- As2OSeS in C2/m: r2SCAN+D3(BJ) (remark: doubtful: the cell and its end members may not have kept one structure) mixing energy relative to As2OS2 and As2OSe2 in the C2/m structure -5.269 meV per atom